Task: estimate the PBEsol on HSE06 geometries result for a vacant oxygen site adjacent to a strontium substitutional on hafnium in monoclinic HfO2 (net charge +1, electron spin 1/2, host O site with 3 bonds to Hf averaging 2.08 Å, symmetry close to C1) (remark: this charge is never the stable one).
Answer: net spin on all the Hf atoms -0.03 electrons, net spin on all the O atoms 1.02 electrons and net spin on all the Sr atoms 0.01 electrons